Simulation summary

Q: What does HSE06 give for HfGeS(100) (P4/nmm) (7.2 Å slab) (remark: doubtful)?
A: The calculated band gap is 0.55 eV.

Q: What does PET-OMat-S (machine-learned potential) give for Pb5SnTe6(010) (C2/m) (13.6 Å slab)?
A: The surface energy is 0.20 J/m2.

Q: What does r²SCAN give for a neutral Ga-on-Sc antisite (site 1 of 2) in Sc3Ga3Al2N8 (P-4) (32-atom cell, from the pure elements)?
A: The formation energy is 2.28 eV.

Task: estimate the r²SCAN+rVV10 result for the (110) surface of Ag2Cu3F8 (C2/m) (15.3 Å film).
Answer: net magnetic moment 0.23 μB/atom

Q: What does r²SCAN give for neutral selenium on the indium site (SeIn) (next to 3 In and 3 Se) in In3Se2 (R-3m) (calculated in a cell of 35 atoms)?
A: The mean outward shift of the defect site's first shell of neighbours is 0.140 Å and the largest shift of a host atom is 0.347 Å.

Task: estimate the rev-vdW-DF2 result for a 2D form of titanium disulfide (R3m) (3-layer stack) (remark: doubtful).
Answer: electron affinity 6.21 eV

Task: estimate the r²SCAN result for Sr2AgO2Br(11-20) (R-3m) (8.0 Å slab).
Answer: electron affinity 1.45 eV

Task: estimate the LDA result for sodium on the iron site (NaFe) (8-fold site) in Fe3Al2Si3 (P-1) (1/18 substitution).
Answer: largest spin moment on one atom 0.390 μB

Q: What does GAM give for CaInN (P4/nmm)?
A: The volume is 19.3 Å³/atom.

Task: estimate the r²SCAN result for Fe2PtNi(100) (I4/mmm) (3.6 Å slab).
Answer: surface energy 2.34 J/m2

Task: estimate the r²SCAN+rVV10 result for a 2D form of gamma-indium monoselenide (R3m) (2-layer stack).
Answer: ionization energy 5.92 eV

Q: What does PBEsol give for the (100) surface of In4GeS3 (I4/mmm) (13.9 Å film)?
A: The surface energy is 0.37 J/m2.